Computed values

We ran RPBE at r2SCAN's lattice on Ga on Si's site next to S on O's site in alpha-quartz SiO2 (P3221) (charge +1, C1 symmetry) and found that its S–O bond length at the defect is 1.671 Å.